Computed values

initially bare amorphous HfO2, with O replaced by 2 Cl at 7.5 per nm², recoil ejection of HfCl3 from the surface, 4.456 eV center-of-mass recoil of HfCl3 along the outward normal, with its Hf atom 1.39 Å below the highest atom and 3 Hf-Cl bonds to the substrate, cell area 1.19 nm², T = 0 K, one trajectory / r²SCAN molecular dynamics (remark: a learned potential made the glass) / HfCl4 exit angle relative to the normal as it clears the surface: 37 degrees / lateral center-of-mass kinetic energy of HfCl4 upon detachment from the surface: 0.54 eV / rotation-vibration kinetic energy of the HfCl4 fragment as it breaks free of the surface: 0.08 eV / total kinetic energy of the slab atoms at the moment the HfCl4 comes clear: 0.61 eV / Δr_max of the slab atoms as the ejected HfCl4 comes clear: 4.55 angstrom